DFT results

Within HSE, K$_2$Ag(HF$_2$)I$_2$ [C222$_1$] is found to have a theoretical band gap of 3.79 eV.

Within HSE, Hf$_2$N$_2$Te [Immm] is found to have a theoretical band gap of 1.52 eV.

Within G0W0 with spin-orbit coupling, (NH$_4$)$_3$CsSn$_4$Cl$_{12}$ [P1] is found to have a theoretical band gap of 4.31 eV.

Within r²SCAN, Hf3Si2 [P4/mbm] is found to have a theoretical band gap of 0.00 eV.

Cs6Tl2YTe4F23 [P2/m] was studied in HSE, where its theoretical band gap equals 3.14 eV.

Measurements on BeTe (F-43m) find a band gap of 2.8 eV (indirect). Within QSGW, B3 beryllium telluride is found to have a theoretical band gap of 3.55 eV.

Within r²SCAN+rVV10, ordered Sn$_{0.5}$Ge$_{2.5}$As [R3m] is found to have a theoretical band gap of 0.00 eV.

Within r²SCANh, La$_8$GaAl$_7$O$_{24}$ [Pm$\bar{3}$m] is found to have a theoretical band gap of 4.77 eV.